Relaxed structures from a DFT study of interstitial B at the Lomer edge dislocation in C (Fd-3m)

They can include metastable forms and reference structures, such as a clean host or a free molecule. Learned potentials proposed many of the starting structures, and made any amorphous part.

The defect in the dipole's cell (BC560, charge -1), relaxed in r2SCAN:
561
Lattice="12.608 -12.6352 -1.2587 12.6073 12.6352 1.2585 0 0 10.0687" pbc="T T T"
C 12.62 -11.269 0.006
C 13.987 -10.377 0.003
C 11.48 -10.332 0.008
C 12.909 -7.665 -0.002
C 15.448 -7.681 -0.002
C 7.974 -7.578 -0.004
C 10.433 -7.637 -0.002
C 11.683 -6.761 -0.003
C 14.188 -6.767 -0.004
C 16.754 -6.771 -0.002
C 9.22 -6.748 -0.003
C 5.485 -4.235 -0.002
C 7.961 -4.235 -0.003
C 10.392 -4.136 -0.004
C 12.855 -4.07 -0.007
C 15.409 -4.025 -0.012
C 18.061 -3.953 -0.006
C 6.723 -3.436 -0.002
C 4.317 -3.307 0
C 9.129 -3.307 -0.003
C 11.546 -3.191 -0.006
C 14.044 -3.141 -0.011
C 16.635 -3.06 -0.024
C 22.092 -3.098 0.034
C 5.924 -0.848 0
C 7.519 -0.849 -0.001
C 1.002 -0.469 0.006
C 3.506 -0.543 0.002
C 9.938 -0.544 -0.003
C 12.442 -0.467 -0.008
C 14.959 -0.412 -0.017
C 23.705 -0.415 0.015
C 21.168 -0.284 0.034
C 20.713 -4.03 0.076
C 19.488 -3.1 0.121
C 15.443 -4.939 1.249
C 13.96 -2.248 1.247
C 16.562 -2.175 1.236
C 15.113 -1.3 1.242
C 17.72 -1.175 1.213
C 13.43 1.368 1.25
C 15.9 1.442 1.24
C 18.239 1.658 1.24
C 14.57 2.305 1.248
C 16.978 2.432 1.244
C 19.328 2.608 1.247
C 12.479 -12.158 1.266
C 14.07 -9.481 1.26
C 11.565 -9.442 1.262
C 12.869 -8.561 1.259
C 15.415 -8.595 1.258
C 10.398 -8.508 1.258
C 6.723 -5.906 1.255
C 9.22 -5.9 1.255
C 11.682 -5.878 1.255
C 14.188 -5.859 1.252
C 16.757 -5.844 1.255
C 19.345 -5.849 1.27
C 5.472 -5.071 1.256
C 7.974 -5.072 1.256
C 10.43 -5.007 1.255
C 12.901 -4.967 1.252
C 18.044 -4.894 1.254
C 6.722 -2.627 1.257
C 4.382 -2.44 1.259
C 9.063 -2.44 1.256
C 11.456 -2.297 1.252
C 22.132 -2.187 1.285
C 19.421 -2.117 1.296
C 5.638 -1.676 1.258
C 7.806 -1.676 1.257
C 3.324 -1.433 1.261
C 10.121 -1.433 1.255
C 12.588 -1.356 1.25
C 23.556 -1.306 1.276
C 20.956 -1.188 1.288
C 5.172 1.193 1.26
C 8.27 1.192 1.258
C 2.542 1.315 1.261
C 10.9 1.314 1.255
C 22.761 1.443 1.271
C 20.417 1.658 1.252
C 6.721 2.079 1.26
C 3.98 2.19 1.26
C 9.463 2.188 1.259
C 12.063 2.259 1.255
C 21.679 2.429 1.259
C 5.429 4.914 1.261
C 8.02 4.91 1.265
C 10.609 4.947 1.264
C 13.143 4.97 1.258
C 15.616 5.001 1.254
C 18.077 5.059 1.253
C 6.727 5.855 1.265
C 9.31 5.851 1.272
C 11.868 5.865 1.264
C 14.369 5.876 1.258
C 16.831 5.889 1.255
C 19.329 5.893 1.254
C 15.663 8.5 1.26
C 10.683 8.595 1.282
C 13.208 8.563 1.266
C 14.511 9.444 1.263
C 12.025 9.486 1.271
C 12.615 -11.271 2.522
C 13.986 -10.377 2.519
C 11.475 -10.335 2.521
C 12.909 -7.665 2.515
C 15.447 -7.683 2.515
C 7.973 -7.578 2.514
C 10.433 -7.638 2.516
C 11.683 -6.762 2.514
C 14.188 -6.768 2.513
C 16.753 -6.774 2.515
C 9.22 -6.748 2.514
C 5.484 -4.235 2.515
C 7.961 -4.235 2.514
C 10.393 -4.135 2.513
C 12.858 -4.07 2.509
C 15.406 -4.028 2.505
C 18.022 -3.961 2.512
C 20.67 -3.983 2.548
C 6.722 -3.436 2.515
C 4.314 -3.307 2.517
C 9.13 -3.307 2.514
C 11.549 -3.191 2.511
C 14.052 -3.144 2.506
C 16.64 -3.079 2.499
C 22.04 -3.092 2.541
C 19.354 -2.993 2.543
C 5.924 -0.848 2.517
C 7.52 -0.848 2.516
C 0.995 -0.47 2.524
C 3.503 -0.544 2.52
C 9.94 -0.544 2.514
C 12.448 -0.468 2.509
C 14.977 -0.417 2.5
C 23.682 -0.421 2.53
C 17.586 -0.312 2.484
C 21.081 -0.313 2.536
C 5.004 0.314 2.518
C 8.439 0.314 2.516
C 2.401 0.429 2.521
C 11.041 0.429 2.513
C 13.57 0.481 2.506
C 22.575 0.549 2.53
C 16.079 0.556 2.496
C 18.522 0.836 2.502
C 20.133 0.833 2.514
C 6.722 3.004 2.52
C 4.045 3.095 2.518
C 9.399 3.092 2.519
C 11.981 3.153 2.515
C 14.483 3.197 2.508
C 16.914 3.3 2.505
C 21.741 3.296 2.516
C 19.328 3.42 2.509
C 5.411 3.979 2.519
C 8.035 3.975 2.522
C 10.639 4.035 2.521
C 13.181 4.075 2.514
C 15.65 4.131 2.509
C 18.088 4.223 2.509
C 20.568 4.221 2.513
C 16.833 6.737 2.515
C 9.324 6.762 2.546
C 11.875 6.769 2.527
C 14.373 6.758 2.518
C 15.624 7.63 2.517
C 10.632 7.681 2.536
C 13.158 7.666 2.524
C 14.599 10.338 2.522
C 12.102 10.383 2.53
C 13.466 11.277 2.525
C 8.068 7.693 2.559
C 17.74 -1.178 3.749
C 12.476 -12.159 3.781
C 14.069 -9.482 3.776
C 11.562 -9.444 3.777
C 12.867 -8.563 3.775
C 15.413 -8.597 3.775
C 10.397 -8.509 3.775
C 6.722 -5.906 3.772
C 9.219 -5.9 3.772
C 11.681 -5.878 3.771
C 14.185 -5.861 3.769
C 16.749 -5.846 3.771
C 19.332 -5.838 3.785
C 5.471 -5.071 3.773
C 7.973 -5.072 3.773
C 10.43 -5.007 3.771
C 12.9 -4.967 3.768
C 15.437 -4.941 3.765
C 18.03 -4.893 3.773
C 6.721 -2.627 3.774
C 4.38 -2.44 3.776
C 9.063 -2.44 3.772
C 11.457 -2.297 3.769
C 13.961 -2.249 3.762
C 16.562 -2.178 3.754
C 22.096 -2.185 3.795
C 19.338 -2.075 3.778
C 5.637 -1.676 3.775
C 7.805 -1.676 3.774
C 3.321 -1.433 3.778
C 10.121 -1.433 3.771
C 12.589 -1.356 3.766
C 15.116 -1.3 3.758
C 23.537 -1.307 3.789
C 20.904 -1.19 3.793
C 5.172 1.193 3.777
C 8.27 1.192 3.776
C 2.54 1.314 3.778
C 10.9 1.314 3.772
C 13.429 1.369 3.765
C 15.897 1.447 3.753
C 22.747 1.434 3.784
C 18.236 1.668 3.763
C 20.412 1.661 3.775
C 6.721 2.079 3.778
C 3.979 2.19 3.777
C 9.463 2.188 3.776
C 12.063 2.259 3.772
C 14.567 2.309 3.761
C 16.975 2.437 3.762
C 21.674 2.429 3.777
C 19.326 2.613 3.769
C 5.429 4.912 3.779
C 8.021 4.907 3.785
C 10.61 4.944 3.786
C 13.142 4.971 3.775
C 15.616 5.002 3.77
C 18.077 5.059 3.77
C 9.314 5.844 3.794
C 6.726 5.852 3.784
C 11.868 5.863 3.783
C 14.368 5.876 3.775
C 16.831 5.89 3.772
C 19.329 5.893 3.772
C 15.66 8.5 3.777
C 10.66 8.599 3.794
C 13.199 8.564 3.783
C 14.505 9.444 3.78
C 12.007 9.487 3.788
C 12.616 -11.271 5.038
C 13.985 -10.377 5.036
C 11.474 -10.336 5.037
C 12.907 -7.667 5.032
C 15.444 -7.684 5.031
C 7.973 -7.578 5.031
C 10.432 -7.638 5.032
C 11.681 -6.762 5.031
C 14.185 -6.77 5.029
C 16.746 -6.776 5.031
C 9.219 -6.748 5.031
C 5.483 -4.235 5.032
C 7.96 -4.235 5.031
C 10.391 -4.136 5.029
C 12.853 -4.07 5.025
C 15.395 -4.029 5.02
C 18.004 -3.957 5.026
C 6.721 -3.436 5.032
C 4.313 -3.307 5.034
C 9.129 -3.307 5.03
C 11.546 -3.191 5.027
C 14.044 -3.144 5.021
C 16.62 -3.077 5.015
C 19.321 -2.978 5.019
C 5.923 -0.848 5.034
C 7.519 -0.848 5.033
C 0.992 -0.47 5.039
C 3.501 -0.544 5.036
C 9.938 -0.544 5.03
C 12.444 -0.467 5.024
C 14.965 -0.41 5.013
C 23.675 -0.422 5.044
C 17.548 -0.291 4.996
C 5.003 0.314 5.035
C 8.438 0.313 5.033
C 2.4 0.429 5.037
C 11.039 0.429 5.029
C 13.566 0.482 5.021
C 22.569 0.547 5.043
C 16.062 0.572 5.001
C 18.508 0.843 5.023
C 20.123 0.831 5.036
C 6.721 3.005 5.038
C 4.044 3.095 5.036
C 9.398 3.093 5.038
C 11.979 3.154 5.033
C 14.478 3.202 5.022
C 16.91 3.305 5.022
C 21.739 3.294 5.035
C 19.327 3.422 5.03
C 5.41 3.979 5.037
C 8.034 3.977 5.041
C 10.639 4.035 5.04
C 13.179 4.077 5.03
C 15.647 4.135 5.025
C 18.087 4.225 5.028
C 20.568 4.221 5.031
C 16.831 6.737 5.031
C 11.869 6.772 5.043
C 14.37 6.758 5.035
C 15.621 7.63 5.034
C 10.618 7.689 5.05
C 13.152 7.667 5.04
C 14.593 10.338 5.038
C 12.088 10.383 5.045
C 13.459 11.277 5.041
C 20.644 -3.956 5.055
C 22.024 -3.085 5.054
C 21.062 -0.319 5.052
C 9.308 6.782 5.053
C 8.029 7.733 5.059
C 17.646 -1.134 6.235
C 12.48 -12.159 6.298
C 14.069 -9.482 6.294
C 11.563 -9.444 6.294
C 12.867 -8.563 6.292
C 15.414 -8.596 6.292
C 10.397 -8.509 6.292
C 6.721 -5.906 6.29
C 9.219 -5.9 6.289
C 11.679 -5.879 6.288
C 14.18 -5.862 6.285
C 16.741 -5.847 6.285
C 19.322 -5.827 6.305
C 5.47 -5.071 6.29
C 7.972 -5.072 6.29
C 10.428 -5.007 6.288
C 12.895 -4.968 6.285
C 15.427 -4.942 6.281
C 18.009 -4.895 6.286
C 6.721 -2.627 6.291
C 4.38 -2.44 6.293
C 9.061 -2.44 6.289
C 11.45 -2.296 6.285
C 13.944 -2.246 6.278
C 16.515 -2.162 6.261
C 22.099 -2.181 6.311
C 19.296 -2.055 6.273
C 5.637 -1.676 6.292
C 7.804 -1.676 6.291
C 3.321 -1.433 6.295
C 10.118 -1.433 6.288
C 12.58 -1.356 6.282
C 15.093 -1.297 6.272
C 23.542 -1.306 6.304
C 20.911 -1.194 6.317
C 5.172 1.193 6.294
C 8.269 1.192 6.293
C 2.54 1.314 6.295
C 10.898 1.315 6.289
C 13.423 1.372 6.281
C 22.749 1.433 6.299
C 15.874 1.466 6.261
C 18.227 1.675 6.282
C 20.407 1.653 6.297
C 6.721 2.08 6.295
C 3.979 2.19 6.295
C 9.462 2.188 6.294
C 12.061 2.259 6.288
C 14.56 2.315 6.273
C 16.966 2.444 6.277
C 21.672 2.424 6.295
C 19.324 2.612 6.289
C 5.426 4.915 6.296
C 8.016 4.915 6.301
C 10.605 4.951 6.301
C 13.141 4.972 6.292
C 15.614 5.003 6.287
C 18.076 5.06 6.288
C 6.721 5.862 6.302
C 9.3 5.862 6.308
C 11.864 5.866 6.299
C 14.367 5.876 6.292
C 16.83 5.89 6.289
C 19.328 5.893 6.289
C 15.658 8.501 6.293
C 10.649 8.604 6.307
C 13.194 8.565 6.298
C 14.502 9.444 6.296
C 12 9.488 6.303
C 12.908 -7.666 7.55
C 7.973 -7.577 7.548
C 10.433 -7.638 7.549
C 11.682 -6.762 7.548
C 14.186 -6.767 7.548
C 16.751 -6.77 7.55
C 9.22 -6.748 7.548
C 5.483 -4.235 7.549
C 7.959 -4.235 7.548
C 10.389 -4.136 7.546
C 12.846 -4.07 7.542
C 15.377 -4.027 7.534
C 17.968 -3.959 7.531
C 6.721 -3.436 7.549
C 9.127 -3.307 7.548
C 11.541 -3.191 7.545
C 14.029 -3.144 7.538
C 16.576 -3.072 7.528
C 19.161 -2.926 7.49
C 7.518 -0.849 7.55
C 9.936 -0.543 7.548
C 12.435 -0.465 7.542
C 14.94 -0.402 7.527
C 17.419 -0.22 7.48
C 11.037 0.429 7.546
C 13.559 0.482 7.538
C 16.034 0.592 7.5
C 18.48 0.84 7.536
C 11.979 3.155 7.549
C 14.479 3.2 7.541
C 16.909 3.304 7.541
C 19.326 3.422 7.547
C 13.179 4.076 7.548
C 15.647 4.134 7.545
C 18.086 4.224 7.545
C 20.568 4.221 7.548
C 16.831 6.737 7.549
C 12.618 -11.271 7.556
C 13.986 -10.377 7.554
C 11.476 -10.336 7.555
C 15.446 -7.681 7.551
C 20.644 -3.933 7.609
C 4.315 -3.307 7.551
C 22.053 -3.069 7.581
C 5.923 -0.848 7.551
C 0.999 -0.469 7.556
C 3.504 -0.544 7.553
C 23.693 -0.421 7.56
C 21.106 -0.319 7.579
C 5.004 0.314 7.552
C 8.438 0.313 7.55
C 2.402 0.428 7.554
C 22.576 0.546 7.557
C 20.12 0.81 7.559
C 6.721 3.006 7.554
C 4.044 3.096 7.553
C 9.397 3.095 7.553
C 21.74 3.294 7.551
C 5.41 3.981 7.554
C 8.033 3.98 7.557
C 10.637 4.038 7.555
C 9.299 6.797 7.571
C 11.866 6.774 7.558
C 14.369 6.758 7.551
C 15.621 7.63 7.551
C 10.615 7.694 7.565
C 13.152 7.668 7.556
C 8.008 7.764 7.583
C 14.595 10.338 7.554
C 12.092 10.384 7.56
C 13.461 11.277 7.556
C 18.792 -1.678 8.365
C 17.524 -1.124 8.698
C 12.484 -12.158 8.818
C 14.07 -9.481 8.811
C 11.564 -9.443 8.812
C 12.869 -8.562 8.81
C 15.415 -8.595 8.81
C 10.398 -8.508 8.809
C 6.722 -5.906 8.807
C 9.219 -5.9 8.807
C 11.681 -5.878 8.806
C 14.185 -5.859 8.805
C 16.753 -5.837 8.808
C 19.337 -5.833 8.818
C 5.471 -5.071 8.808
C 7.973 -5.072 8.807
C 10.429 -5.006 8.806
C 12.898 -4.966 8.804
C 15.436 -4.937 8.801
C 18.04 -4.879 8.805
C 6.722 -2.627 8.808
C 4.384 -2.44 8.81
C 9.06 -2.44 8.807
C 11.445 -2.296 8.804
C 13.925 -2.243 8.796
C 16.441 -2.152 8.777
C 22.241 -2.165 8.844
C 5.639 -1.676 8.809
C 7.804 -1.676 8.808
C 3.327 -1.433 8.812
C 10.116 -1.433 8.806
C 12.573 -1.357 8.801
C 15.066 -1.302 8.788
C 23.597 -1.315 8.825
C 5.172 1.193 8.811
C 8.27 1.193 8.81
C 2.542 1.314 8.812
C 10.898 1.315 8.807
C 13.426 1.37 8.801
C 22.752 1.436 8.817
C 15.887 1.453 8.787
C 18.231 1.666 8.795
C 20.409 1.654 8.806
C 6.721 2.08 8.812
C 3.979 2.19 8.812
C 9.463 2.189 8.81
C 12.062 2.259 8.806
C 14.566 2.308 8.799
C 16.971 2.437 8.798
C 21.674 2.425 8.809
C 19.325 2.609 8.803
C 5.427 4.917 8.813
C 8.017 4.915 8.816
C 10.606 4.951 8.815
C 13.142 4.971 8.809
C 15.615 5.002 8.805
C 18.076 5.06 8.805
C 6.723 5.862 8.817
C 9.303 5.861 8.821
C 11.865 5.866 8.815
C 14.367 5.876 8.809
C 16.83 5.89 8.806
C 19.329 5.893 8.806
C 15.661 8.5 8.81
C 10.659 8.604 8.824
C 13.201 8.564 8.814
C 14.507 9.444 8.813
C 12.014 9.49 8.819
C 21.134 -1.177 8.882
B 19.857 -2.031 9.152
C 17.523 -0.297 10.022
C 16.067 0.561 10.047
C 18.512 0.821 10.041
C 5.004 0.314 10.07
C 8.438 0.313 10.068
C 2.403 0.428 10.072
C 11.039 0.429 10.065
C 13.566 0.48 10.059
C 22.594 0.56 10.095
C 20.146 0.82 10.061
C 6.722 3.006 10.071
C 4.045 3.096 10.07
C 9.398 3.094 10.07
C 11.98 3.154 10.066
C 14.482 3.197 10.061
C 16.912 3.301 10.059
C 21.741 3.295 10.067
C 19.327 3.42 10.061
C 5.411 3.981 10.071
C 8.034 3.978 10.073
C 10.638 4.037 10.071
C 13.181 4.075 10.066
C 15.649 4.132 10.063
C 18.087 4.223 10.062
C 20.568 4.221 10.065
C 16.832 6.737 10.066
C 9.311 6.785 10.082
C 11.871 6.773 10.075
C 14.372 6.758 10.069
C 15.623 7.63 10.068
C 8.036 7.734 10.102
C 10.625 7.69 10.082
C 13.156 7.668 10.073
C 14.607 10.339 10.072
C 12.132 10.386 10.079
C 13.477 11.275 10.075
